Simulation summary

the aqueous cleavage of the Si-N bond of SiF2-NH in the ring SiF2NH(SiH2NH) (a cluster model of silicon nitride) by HF with H3O⁺, 3 further explicit waters, etchant at 1 mol/L, its parts already together, associative path by PBE0-D3(BJ)/SMD//B3LYP-D4 (remark: this method missed its lab check; rough, as its top isn't a saddle; ωB97M-V's Si-N barriers are far below those from measured etch rates) => maximum Gibbs energy rise from the reactants or any minimum to a later transition state at 25 °C 28.9 kJ mol⁻¹, log10 of the per-bond transition state theory rate in s⁻¹ at 25 °C with 1 M preformed etchant complex 7.7
pristine (111) facet of Au, ordered monolayer of the phosphonic acid C11H25O3P (R-PO(OH)2 → RPO3H* + ½ H2, R = undecyl), 3.92 molecules per nm², 2 per cell by optB88-vdW on rev-vdW-DF2 geometries (remark: not checked against measurements; without the herringbone reconstruction) => reaction energy per molecule relative to the uncoated surface and gas-phase molecules (negative = favorable) -1.69 eV
monoclinic ZrO2 [P21/c], Co on Zr's site, charge +2, spin 5/2, about C1 symmetry, nucleus: O with 1 Co at 1.99 Å and 3 Zr at 2.22 to 2.67 Å, 1.99 Å from the atom with the most spin by r2SCAN on HSE06 geometries (remark: a lower, rearranged state exists; the ground state is unsure; in a test radical the isotropic part was over 25% off the all-electron value) => ¹⁷O isotropic hyperfine coupling constant -7.79 MHz, anisotropic ¹⁷O hyperfine coupling constant b (A∥ = a + 2b) -3.71 MHz
SiO2 on Si(001), O atom (bonded to 2 Si at 1.64 Å with an angle of 154°; 3.8 Å from the defect's centre; 0.3 Å into the Si from the interface) at a Si dangling bond (backed by three Si, a model of the Pb1 centre) with added S (charge -1; at the interface) in a stack by r2SCAN ΔSCF on HSE06 geometries (remark: atoms' shifts narrowly missed their lab check; one small model of the interface; includes this model's interface dipole) => O 1s core-level shift with respect to the mean binding energy in the interior of a-SiO2 without the defect -1.81 eV
individual Pb atom on the (111) surface of Pd by RPBE (remark: the same calculation in r2SCAN+rVV10 missed its lab check on barriers; the slab's magnetism may be an artefact) => minimum activation energy for surface diffusion by hopping 0.098 eV
InP (F-43m) with Zr on 3.12% of the In sites (6.1×10²⁰ cm⁻³), periodic array of neutral dopants, at the undoped r2SCAN+rVV10 lattice, site symmetry -42m, no spin-orbit coupling by TASK on r2SCAN geometries (remark: not checked against measurements; another form is close in energy, and other methods may prefer it) => band-center energy of the second-lowest Zr d level in the majority-spin conduction band, referenced to the VBM 2.79 eV, bottom of the second-lowest majority-spin Zr d level in the conduction band above the valence band edge 2.48 eV, maximum energy of the second-lowest majority-spin Zr d level within the conduction band above the VBM 3.08 eV, filling of the second-lowest majority-spin Zr d level in the conduction band 0.0 %, Zr site projection of the second-lowest spin-majority Zr d-derived conduction-band state 32 %
titanium aluminide [P4/mmm], L10 structure, under a constant hydrostatic tension of 2 GPa by DFT-PBEsol => length of lattice vector a 3.977 Å, cell parameter along the c axis 4.063 Å
one Ta atom on unsupported 1H-MoS2 monolayer at 2% biaxial tensile strain with a closest pair of S vacancies split between the two faces, at the transition state for passing through by r2SCAN+rVV10 => absolute out-of-plane displacement from the sheet mid-plane 0.55 Å, electrons lost by Ta according to Bader charge analysis 0.86 e, Hirshfeld atomic spin moment, Ta 0.29 Bohr magnetons, net spin magnetization 1 Bohr magnetons, minimum Ta–Mo distance 2.47 Å, minimum Ta–S distance 2.57 Å